Simulation summary

crystal	symmetry	functional	V/N [Å^3/atom]
chromium diarsenide (CrAs2)	P63/mmc	DFT (PBEsol)	16.7